single adatom of Cu on Ta(110) with one quarter of its top-layer sites taken by Cr / r²SCAN+rVV10 (remark: not checked against measurements; the added element's arrangement is assumed) / lowest hopping diffusion barrier: 0.492 eV
free film of brookite (Pbca) TiO2, Δμw = -1.0 eV relative to an isolated H2O molecule at 0 K, surface and bulk energies only / r²SCAN+rVV10 (remark: this method missed its lab check; probably wrong, as the bulk phases come out in the wrong order) / thickness above which it is more stable than the rutile (P42/mnm) phase (at that phase's density): 3.1 nm
TaBr₅* → TaBr₄* + Br* on Al₃Ta(110), Al-terminated, 3.6 CH₃CH(CH₂)CH₃ nm⁻² precoverage, 1.4 nm² surface supercell / RPBE//rev-vdW-DF2 (remark: the layer rearranges into a higher form than its reference, and a lower one may exist; any barrier to entering the layer is left out) / apparent activation energy relative to the gas-phase reactant: 1.85 eV
OsAl (#221), Au_{Os} center, chemical potentials bounded by the elemental phases or spontaneous vacancy formation, competing compounds not considered / RPBE on r²SCAN geometries (remark: not checked against measurements) / dissolution energy of Au from bulk Au (Os-rich): -0.18 eV / dissolution energy of Au from bulk Au (Al-rich): -0.91 eV
amorphous multicomponent oxide with In, Ga and Zn cations in a mole ratio of 1:1:2, Ga atom (bonded to 4 O; 3.65 Å from the defect) at an O vacancy holding one H (charge -1; as H on metal; the missing O was bonded to 1 In, 1 Ga and 2 Zn; nearest metals In at 1.6 Å, Ga at 1.6 Å, Zn at 2.5 Å, Ga at 2.9 Å and Zn at 2.9 Å) / r2SCAN (remark: such values missed their lab check; a learned potential made the glass; metals trap two of the electrons, and in HSE06 such forms are almost never as stable as charge +1) / ⁷¹Ga quadrupole coupling constant (C_Q): -16.1 MHz / EFG asymmetry parameter η: 0.19
amorphous In-Ga mixed oxide with a molar In-to-Ga ratio of 3:1, O atom (bonded to 3 In and 1 Ga; 3.24 Å from the defect) at an O vacancy (charge 0; the missing O was bonded to 2 In and 2 Ga; nearest metals Ga at 1.7 Å, In at 2.3 Å, Ga at 2.4 Å, In at 2.5 Å and Ga at 3.5 Å) / r2SCAN (remark: not checked against measurements; a learned potential made the glass; the structure isn't a minimum in HSE06; it may ionize in a larger cell; with the core hole its sign may differ) / initial-state O 1s core-level binding energy shift relative to the O average in the defect-free film: 0.14 eV / defect-induced initial-state shift in the O 1s binding energy of the same atom: -0.08 eV
tungsten(IV) sulfide, S knock-on, 2H, 3-fold W-coordinated, 150 atoms at 0 K, r2SCAN+rVV10 cell, knock-on direction ~3° off [0001], 47° off a bond direction, 0.2 Å miss distance to the S atom 3.1 Å downstream, E_PKA = 35.7 eV, one trajectory / r²SCAN molecular dynamics (remark: may be off, as a trajectory didn't conserve energy well) / ΔE_pot at 442.26 fs (relative to the pristine crystal): 19.66 eV / ΔE_pot at 664.46 fs (relative to the pristine crystal): 16.85 eV / ΔE_pot at 996.8 fs (relative to the pristine crystal): 14.87 eV / ΔE_pot at 1490.34 fs (relative to the pristine crystal): 12.15 eV
reduced-density amorphous InGaZnO₄ (ρ = 4.75 g cm⁻³), O atom (bonded to 2 In and 2 Zn; 2.70 Å from the defect) at an O vacancy holding two H (charge 0; as two H on metals; the missing O was bonded to 1 In and 3 Zn; nearest metals Zn at 1.8 Å, In at 1.9 Å, Zn at 2.0 Å, Zn at 3.2 Å and Zn at 3.2 Å) / r2SCAN (remark: such values missed their lab check; a learned potential made the glass; includes a lasting rearrangement of the glass) / ¹⁷O NMR quadrupolar coupling parameter C_Q: 2.59 MHz / EFG asymmetry parameter η: 0.46
Tl-doped SiGe (F-43m, 3.7×10²⁰ cm⁻³, 1.56% of Si sites substituted), periodically doped ordered alloy, neutral impurities, r2SCAN cell parameters from before doping, excluding SOC / LAK on r²SCAN geometries (remark: not checked against measurements) / energy separation of the L valley from the lowest conduction band minimum in the undoped crystal: 0.451 eV / Δ(EL − Ec) of the L conduction valley on doping: -0.007 eV
magnesium monoxide, Cd_{Mg}-V_{Mg}, at the energy minimum of the migration path / PBEsol (remark: not checked against measurements) / V_rel (q = -2, EF = VBM): 12.4 Å^3 / charge-state -2 relaxation volume, Fermi level pinned to the conduction band edge: -7.1 Å^3
In₂O₃:Tl (Ia-3, [Tl] = 4.8×10²⁰ cm⁻³, 1.56% of In sites), periodically repeated neutral dopants, site with 6 O neighbors and point symmetry 2, r2SCAN lattice constants of the pristine host, no SOC / r2SCAN (remark: not checked against measurements; another form is close in energy, and other methods may prefer it) / doped-to-undoped conduction band velocity ratio at the filling level for one electron per dopant, corrected for supercell band folding: 0.99 / conduction-band unfolding weight at the nominal Fermi energy for one electron per impurity: 98 % / site-projected CB weight on Tl (at the filling level for 1 electron/dopant): 2.8 % / projected weight of the undoped conduction band on the atom to be replaced, at the level one electron per dopant would reach: 0.9 %
gaseous NiPr2, name: diisopropylaminyl radical / PBE0-D3(BJ)//ωB97X-D3(BJ) (remark: not checked against measurements) / adiabatic ionisation potential (AIP) for forming the rearranged cation: 4.64 eV